DFT results

Mg$_{4}$RhPd (No. 97) was studied in DFT-r2SCAN, where its volume equals 18.6 Å³/atom.
Within isotropic Eliashberg theory in r2SCAN, Nb3As2Te2 (P-3m1) is found to have a superconducting temperature by isotropic Eliashberg theory of 4.7 K.
Within DD-RSH-CAM with spin-orbit coupling, NaCuAl2Te4 (I-4) is found to have a calculated excess of the least direct gap over the band gap by DD-RSH-CAM of 0.00 eV.
TmGaF$_{6}$ (No. 225) was studied in DFT-HSE06 (remark: 4f levels left out), where its calculated band gap equals 8.95 eV.
Within DFT-r2SCAN, Ba$_{2}$ZrNbO$_{6}$ (No. 225) is found to have a root-mean-square Fermi velocity of 5.25 10⁵ m/s, a plasma frequency along a of 3.42 eV, a plasma frequency along b of 3.42 eV and a plasma frequency along c of 3.42 eV.
Within DFT-r2SCAN, LuMgHf$_{2}$N$_{4}$ (No. 119) is found to have a least plasma energy over polarisations of 4.18 eV, a ratio of the second-greatest to the greatest of the three principal plasma energies of 1, a share of sunlight that a flat surface absorbs of 50 %, a transmittance of daylight through a film 10 nm thick of 91 %, a plasmonic quality −ε1/ε2 at 633 nm of 0.00 and a reflectance at 633 nm of 13 %.
Within the Bethe-Salpeter equation for an X-ray absorption spectrum (on r2SCAN's bands), (SF$_{3}$)(BF$_{4}$) (No. 62) is found to have a cross-section at the first peak of the S K edge by the Bethe-Salpeter equation of 1.43 Mb.
Ni$_{5}$CuZn$_{3}$ (No. 107) was studied in DFT-r2SCAN (remark: the magnetic order is undecided), where its largest atomic moment equals 0.34 μB, its magnetisation equals 0.04 T, its size of the spin polarisation at Fermi level equals 14 % and its lead of parallel spins over the best other order equals 1 meV per magnetic atom.
BiNiO$_{3}$ (No. 62) was studied in r2SCAN+U, where its density equals 8.53 g/cm³.
Within DFT-r2SCAN, the (100) face of Zr$_{3}$SiO$_{8}$ (No. 121) is found to have a surface energy of 1.50 J/m2.
AgBiS$_{2}$ (No. 166) (wavelength: 248) was studied in HSE06 with independent particles, at long wavelengths, where its long-wave refractive index by independent particles on HSE06's bands equals 3.54 and its long-wave birefringence by independent particles on HSE06's bands equals 0.175.
BaLa$_{2}$O$_{4}$ (No. 227) was studied in DFT-HSE06, where its calculated least direct gap equals 4.86 eV, its density equals 5.56 g/cm³ and its energy above competing phases equals -2 meV/atom.